Simulation summary

Compound & Symmetry & Functional & Result \\
\hline
tetragonal yttrium oxide fluoride & - & r2SCAN meta-GGA & vibrational free energy F$_{vib}$ at T = 50 K 55 meV per atom; vibrational free energy F$_{vib}$ at T = 100 K 54 meV per atom; vibrational free energy F$_{vib}$ at T = 200 K 44 meV per atom; vibrational free energy F$_{vib}$ at T = 298 K 25 meV per atom; vibrational free energy F$_{vib}$ at T = 600 K -69 meV per atom; vibrational free energy F$_{vib}$ at T = 1000 K -252 meV per atom \\
GaS & P-6m2 & r2SCAN+rVV10 & vibrational free energy F$_{vib}$ at T = 50 K 41 meV per atom; vibrational free energy F$_{vib}$ at T = 100 K 38 meV per atom; vibrational free energy F$_{vib}$ at T = 200 K 22 meV per atom; vibrational free energy F$_{vib}$ at T = 298 K -3 meV per atom; vibrational free energy F$_{vib}$ at T = 600 K -121 meV per atom; vibrational free energy F$_{vib}$ at T = 1000 K -336 meV per atom \\
BaV3(BO3)4 & P1 & PBEsol+U & static k value 17.4 \\
MgCd$_4$Se$_5$ (magnesium cadmium selenide) & R3m & HSE06 with spin–orbit coupling & relaxation-time-normalized electrical conductivity of the undoped crystal parallel to the a axis at 900 K 0.00017 ×10¹⁸ per Ω m s; intrinsic c-axis conductivity per unit relaxation time (σ$_c$/τ) at T = 900 K 0.00013 ×10¹⁸ per Ω m s \\